Calculated properties

When Co3Pt2Cu3 (space group Pmmm) is calculated with GGA-PBEsol, the a-axis lattice constant is 3.620 Å, the b is 3.706 Å and the cell parameter along the c axis is 7.216 Å.